Calculated properties

Y₂C contact on F-terminated diamond(111) by r2SCAN with HSE06 band edges (remark: this method failed its lab check) -> electron barrier height 1.36 eV, hole barrier height 3.93 eV
cubic ZrMo₂(110)/orthorhombic CaSnO₃(100) Schottky contact by r2SCAN+rVV10 with HSE06 band edges (remark: this method failed a lab check: a barrier's change between two metals on one substrate) -> electron barrier height -0.15 eV, hole barrier height 4.36 eV
I-4 Ni3P(110) on I4/mmm Ca4As2O(001) by r2SCAN+rVV10 with HSE06 band edges (remark: this method failed a lab check: a barrier's change between two metals on one substrate) -> electron barrier height 0.80 eV, hole barrier height 1.06 eV
Cu on ZnTe(110) by r2SCAN with HSE06 band edges (remark: this method failed a lab check: a barrier's change between two contacts on one III–V crystal; this method failed a lab check: a barrier's change between two nitrides or other such compounds on Si or Ge) -> electron barrier height 1.06 eV, hole barrier height 0.90 eV
cubic Al(111)/tetragonal Zr₃GeO₈(101) Schottky contact by r2SCAN+rVV10 with HSE06 band edges (remark: this method failed a lab check: a barrier's change between two metals on one substrate) -> electron barrier height 1.05 eV, hole barrier height 4.67 eV
a-HfMgO₃/single-layer WSe₂ insulator-semiconductor interface by r2SCAN with hybrid band edges (remark: a learned potential made the glass; this method failed its lab check) -> conduction band offset (CBO, HfMgO₃ relative to WSe₂) 2.157 eV, valence band offset (VBO, barrier for holes) 2.246 eV
a-Dy₀.₇Ta₀.₃O₁.₅₄N₀.₁₇/GaAs insulator-semiconductor interface by r2SCAN with hybrid band edges (remark: a learned potential made the glass; this method failed its lab check; 4f levels left out) -> conduction band offset (CBO, Dy₀.₇Ta₀.₃O₁.₅₄N₀.₁₇ relative to GaAs) 1.532 eV, valence band offset (VBO, barrier for holes) 2.531 eV
Au(001) on a Nb₂O₅(110) (B-type pentoxide structure) substrate by r2SCAN+rVV10 with HSE06 band edges -> electron barrier height 1.85 eV
YPt₂ contact on c-BN(001) by r2SCAN with HSE06 band edges (remark: this method failed its lab check) -> electron barrier height 4.30 eV, hole barrier height 1.48 eV
Pnma TiSi(001) on Pmn21 Cu2CdGeS4(010) by r2SCAN+rVV10 with HSE06 band edges (remark: this method failed a lab check: a barrier's change between two metals on one substrate) -> electron barrier height 0.94 eV, hole barrier height 0.75 eV
hexagonal Ru(101̄0)/tetragonal SnF₄(001) Schottky contact by r2SCAN+rVV10 with HSE06 band edges (remark: this method failed a lab check: a barrier's change between two metals on one substrate) -> electron barrier height 0.01 eV, hole barrier height 5.53 eV
Fm-3m Ir2P(110) on Fd-3m La2Hf2O7(110) by r2SCAN+rVV10 with HSE06 band edges (remark: this method failed a lab check: a barrier's change between two metals on one substrate) -> electron barrier height 2.52 eV, hole barrier height 3.38 eV